InMgNa₂ (F4̄3m, #216) by phonons alone in r2SCAN, at 300 K -> electron mean free path λ at room temperature (r2SCAN, with any SOC correction) 11.0 nm, ρph(300 K) 15.05 uOhm cm
PdSnSe2 (Pmn21) by the Boltzmann equation for a metal (on r2SCAN's electron-phonon coupling, with PBEsol's spin-orbit correction) -> electron mean free path λ at room temperature (r2SCAN, with any SOC correction) 8.9 nm, r2SCAN electron-phonon resistivity at room temperature, SOC-corrected where applicable 47.11 uOhm cm, r2SCAN resistivity of a square wire of width 8 nm at room temperature, including any spin-orbit correction 37.3 uOhm cm, Drude transport lifetime τtr at room temperature 19.55 fs, maximum-to-minimum directional resistivity ratio from r2SCAN with any spin-orbit coupling correction 6.08, electrical resistivity due to phonon scattering at room temperature in the direction of highest conductivity (r²SCAN plus any spin-orbit coupling correction) 24.83 uOhm cm
Cu₂LiSi (Fm3̄m, #225) by phonons alone in r2SCAN, at 300 K -> electron mean free path λ at room temperature (r2SCAN, with any SOC correction) 18.3 nm, r2SCAN electron-phonon resistivity at room temperature, SOC-corrected where applicable 5.39 uOhm cm
LuNb2B4 (Immm) by the Boltzmann equation for a metal (on r2SCAN's electron-phonon coupling, with PBEsol's spin-orbit correction) -> electron mean free path λ at room temperature (r2SCAN, with any SOC correction) 13.7 nm, ρph(300 K) 12.39 uOhm cm, r2SCAN resistivity of a square wire of width 8 nm at room temperature, including any spin-orbit correction 14.2 uOhm cm, Drude momentum relaxation time of electrons at room temperature in r2SCAN, with any spin-orbit coupling correction included 19.1 fs, maximum-to-minimum directional resistivity ratio from r2SCAN with any spin-orbit coupling correction 2.97, electrical resistivity due to phonon scattering at room temperature in the direction of highest conductivity (r²SCAN plus any spin-orbit coupling correction) 7.09 uOhm cm